Calculated properties

* substitutional N on an O site near the amorphous HfO2/amorphous InGaZn4O7 interface, z = 1.7 Å into a-HfO2 (z = 0 at interface 2), bonding neighbors: 3 Hf: HISS (remark: one site in one model; includes a wider rearrangement of the stack; not converged with the cell's size; the same calculation in HSE06 missed its lab check) transition level above valence band of amorphous InGaZn4O7 (+5/-1) 2.75 eV
* gaseous GeH2(NH3), name: amminedihydridogermanium: binary-encounter-Bethe (BEB) theory on G0W0 levels//ωB97X-D3(BJ) (remark: not checked against measurements) electron-impact ionization rate coefficient (Maxwellian electrons, kT = 2 eV) 9e-16 m³/s, electron-impact ionization rate coefficient (Maxwellian electrons, kT = 3 eV) 4.9e-15 m³/s, electron-impact ionization rate coefficient (Maxwellian electrons, kT = 5 eV) 2.2e-14 m³/s, electron-impact ionization rate coefficient (Maxwellian electrons, kT = 10 eV) 8.4e-14 m³/s
* a shorted capacitor of polar (Pca21) Hf0.5Zr0.5O2 (001) between Mo(110) electrodes, 8 cation planes thick, ordered alloy, bcc Mo strained to fit the film, abrupt single-domain model, polarization counted from cubic fluorite, with Ti in place of the metal of the electrode's first plane at its top interface, polarized away from the top interface: r2SCAN+rVV10 (remark: not checked against measurements) out-of-plane polarization in the film's middle as a share of the bulk's 108 %
* polar orthorhombic (Pca21) ZrO2 with Zn on 3.12% of the cation sites and compensating vacancies on 1.56% of the O sites, (111) film at 0% biaxial strain, one quasi-random Zr31ZnO63 cell, uniform polarization reversal with the polar and spacer layers swapping roles: r2SCAN+rVV10 (remark: this method missed its lab check; real films switch at far lower fields) intrinsic coercive field from the path's steepest slope (forward) 8.8 MV/cm, intrinsic coercive field from the path's steepest slope (backward) 6.6 MV/cm
* splitting of surface-bound Si3H8 into adsorbed SiH3SiHSiH3 and one hydrogen adatom on the silicon-terminated (111) face of NiSi2 precovered with 15.6 nickel atoms per square nanometer, periodic surface cell of 1.15 square nanometres: harmonic transition-state theory on r2SCAN+rVV10//rev-vdW-DF2 (remark: the same calculation in rev-vdW-DF2 missed its lab check on clean surfaces' barriers; the barrier may be far too high, as the path may not begin at the reactant's lowest pose) log10 of the reaction probability per collision from the gas (300 °C) 0.0
* an O vacancy with added N near the interface of monoclinic HfO2(001) on amorphous SiO2, 0.6 Å into the amorphous SiO2 from interface 1: HISS (remark: one site in one model; the defect moves or rebonds away from this site; includes a wider rearrangement of the stack; not checked against measurements) binding energy (positive if bound) relative to a free N atom (charge +1 before and after) 4.52 eV, binding energy (positive if bound) relative to a free N atom (Fermi level at mid-gap of monoclinic HfO2) 2.22 eV
* a Ga vacancy with added 3 H near the interface of SiO2 on the polar faces of GaN, 3.3 Å into the GaN from interface 1, the Ga face, (0001), of GaN against SiO2: hybrid DFT (HSE06) (remark: one site in one model; not checked against measurements) binding energy (positive if bound) relative to 3 separate atoms of interstitial H 4.8 Å into the GaN (Fermi level at mid-gap of GaN) 9.50 eV, binding energy (positive if bound) relative to 3 separate atoms of interstitial H 4.8 Å into the GaN (Fermi level at the CBM of GaN) 7.87 eV
* a-InGaO (In:Ga = 1:5), O atom (bonded to 3 Ga at 1.85 to 1.98 Å), undefected host, quenched structure no. 8: r2SCAN with semicore states (remark: such values missed their lab check; a learned potential made the glass) quadrupole coupling C_Q of ¹⁷O 5.25 MHz
* HfC [Fm-3m], Sn migration by the vacancy mechanism, on C's site, paired with a vacancy of C: DFT (r2SCAN) (remark: not checked against measurements; activation energies built on it missed their lab check) migration barrier (in all three dimensions) 3.66 eV, top of the highest hop in which the guest moves (above the lowest guest-vacancy pair) 2.72 eV
* reaction NiCp2* → Ni(cyclo[CCHCHCHCH])(Cp)* + H* on Ni/Si-terminated NiSi(111) precovered with 3.9 I per nm², periodic surface cell of 1.54 square nanometres: harmonic transition-state theory on r2SCAN+rVV10//rev-vdW-DF2 (remark: the same calculation in rev-vdW-DF2 missed its lab check on clean surfaces' barriers; any barrier to entering the layer is left out; may be too fast, as any rise to the separated fragments isn't counted) log10 of the reaction probability per collision from the gas (300 °C, if the layer doesn't block it) -1.1
* 3-layer stack of α-In2Se3-type Ga2Se3 (fourfold side down) in AbBcA BcCaB CaAbC stacking, anion positions in capital letters, lowest atomic plane first: optB86b-vdW (remark: not checked against measurements; rough, as the gap is nearly or fully closed; sensitive to the choice of valence shells) interlayer binding energy (per interface) 20.89 meV/Å²
* Al2SbAs [P-4m2, No. 115], substitutional carbon impurity at the arsenic site (CAs), ordered structure, atoms exchanged with the bulk elements: r2SCAN+rVV10 with HSE06 band edges (remark: not checked against measurements) formation energy with Fermi level in mid gap 2.28 eV, most stable charge with Fermi level in mid gap -1 e